Computed values

* hexagonal close-packed Tm: vdW-DF3-opt2 (remark: 4f moments left out) spin moment per Tm atom 0.00 μ_B [observed: ordered moment = 7 μB (hexagonal, for Tm, neutron diffraction)]